DFT results

[r²SCAN] a-Si0.34Ge0.33Te0.33 (remark: a learned potential made the glass): static dielectric constant = 19.2
[r²SCAN] a-Al0.53Si0.35Zn0.12O1.61 (remark: a learned potential made the glass): static dielectric constant = 7.21
[r²SCAN] a-Hf-La-Y-O (cation ratio Hf:La:Y = 57:32:11) (remark: a learned potential made the glass): static dielectric constant = 21.8
[r²SCAN] a-Al0.64Ca0.27Si0.09O1.41 (remark: a learned potential made the glass): static dielectric constant = 8.57